Computed values

Formula & System & Functional & Remark & Ionic polarization calculated from formal charges [μC cm⁻²] \\
\hline
anatase TiO2 with 1 C for Ti in 16 formula units & stress-free, space group P1, the ideal anatase cell's axes a ≤ b & r2SCAN+rVV10 & not checked against measurements; the cell is polar, so this may be a frozen ferroelectric's response; includes local shifts around the defects & 16.6 \\
rutile cell of 8 TiO$_2$ formula units with 2 Ti replaced with Sc and 1 O atom removed & lowest arrangement found, (110) film clamped to the lattice of RuO2, space group Imm2, the ideal rutile cell's axes a ≤ b & LDA & not checked against measurements; for one orientation of the dopants; the film keeps a shear from its dopants' order; undoped rutile TiO2 comes out much too soft; includes local shifts around the defects & 11.1 \\
perovskite BaZrO3 with 1 Ga for Zr and 1 F for O in 8 formula units & lowest arrangement found, stress-free, space group P1, pseudocubic axes a ≤ b ≤ c & LDA & not checked against measurements; functionals disagree on whether it's polar; the cell is polar, so this may be a frozen ferroelectric's response; its symmetry isn't settled; includes local shifts around the defects & 1.5 \\